{"formula": "Ba2F6Ni", "sg": "I4/mmm", "xc": "r²SCAN", "computed band gap Eg [eV]": 2.50}
{"formula": "Br6CaSr2", "sg": "C2/m", "case": "-0.75% uniaxial strain along [001]", "xc": "rev-vdW-DF2", "computed band gap Eg [eV]": 4.09}
{"formula": "Fe3Ni7", "sg": "C2/m", "xc": "HSE06", "computed band gap Eg [eV]": 0.00}
{"formula": "MnSb2Ti", "sg": "P-3m1", "case": "on the lattice of MnHfSb2", "xc": "HSE06", "computed band gap Eg [eV]": 0.00}
{"formula": "Sr4TiGeO8", "sg": "Cmmm", "case": "on the lattice of Sr4SiGeO8", "xc": "MS0", "computed band gap Eg [eV]": 3.78}
{"formula": "NiPdSn", "sg": "P-62m", "xc": "AM05", "computed band gap Eg [eV]": 0.00}
{"formula": "Ag2CeN2", "sg": "P-3m1", "xc": "HSE06", "remark": "doubtful", "computed band gap Eg [eV]": 0.40}
{"formula": "AuBiSn", "sg": "I4mm", "case": "on the lattice of AgSnBi", "xc": "HSE06", "computed band gap Eg [eV]": 0.00}
{"formula": "AlGaN2Ti4", "sg": "P-6m2", "xc": "PBEsol+DMFT", "computed band gap Eg [eV]": 0.00}
{"formula": "Sn2NbVO8F2", "sg": "Cm", "xc": "HSE06", "computed band gap Eg [eV]": 4.92}
{"formula": "Bi2Ga3P", "sg": "P4/mmm", "case": "on the lattice of In3PBi2", "xc": "HSE06", "computed band gap Eg [eV]": 0.00}
{"formula": "carbon bisulfide", "sg": "P6_3/mmc", "xc": "HSE06+D3(BJ)", "computed band gap Eg [eV]": 0.00}
{"formula": "Au5BiSn4", "sg": "P3m1", "xc": "LDA+SOC", "computed band gap Eg [eV]": 0.00}
{"formula": "ScAl3N4", "sg": "R3m", "case": "-2.25% biaxial strain in the (11-20) plane, other dimensions held", "xc": "DD-r²SCANH", "computed band gap Eg [eV]": 4.89}
{"formula": "HgS2Se2Zn3", "sg": "R3m", "case": "+2% biaxial strain in the (0001) plane, other dimensions held", "xc": "HSE06", "computed band gap Eg [eV]": 1.12}
{"formula": "Te4VW", "sg": "Cm", "xc": "HSE06", "computed band gap Eg [eV]": 0.00}